Calculated properties

According to r²SCAN, Hf2ZrCrN4 in Pmm2 (remark: doubtful: it includes the strain energy of another functional's geometry) has a formation enthalpy of -1.67 eV/atom. At the SevenNet-0 (machine-learned potential) level, CsCl-type RuSi in Pm3̄m shows a formation enthalpy of -0.61 eV/atom. Experimentally, RuSi (phase not stated) has a formation enthalpy of -67 kJ/mol (298 K). At the LDA level, AlB₅N₅P in P3m1 (remark: doubtful: it includes the strain energy of another functional's geometry) shows a formation enthalpy of -0.52 eV/atom. At the r²SCAN level, cubic perovskite PbSnO₃ (remark: doubtful: it includes the strain energy of another functional's geometry) shows a formation enthalpy of -1.55 eV/atom. At the LDA level, ordered Sn₁.₅Ge₀.₅C in P3m1 (remark: doubtful: it includes the strain energy of another functional's geometry) shows a formation enthalpy of 0.76 eV/atom. At the r²SCAN level, Cd₅Ge₃H in I4/mcm (remark: doubtful: it includes the strain energy of another functional's geometry) shows a formation enthalpy of 0.27 eV/atom. At the MACE-MPA-0 (machine-learned potential) level, ordered W₀.₅Mo₀.₅S₀.₅Se₁.₅ in P3m1 (remark: doubtful: it includes the strain energy of another functional's geometry) shows a formation enthalpy of -0.64 eV/atom. According to PBE+U, Gd₂GaSbO₇ in Imma has a formation enthalpy of -2.96 eV/atom.